DFT results

| Compound | Space group | Theory | Remark | r52 (electronic contribution) [pm/V] | r63 (electronic contribution) [pm/V] | r41 (electronic contribution) [pm/V] | r23 (electronic contribution) [pm/V] | r42 (electronic contribution) [pm/V] | r51 (electronic contribution) [pm/V] |
|---|---|---|---|---|---|---|---|---|---|
| Cu2InAlSe3S | P1 | DFT-r2SCAN | signs depend on the cell's orientation | -0.77 | -0.75 | -0.75 | 1.71 | 1.73 | -1.15 |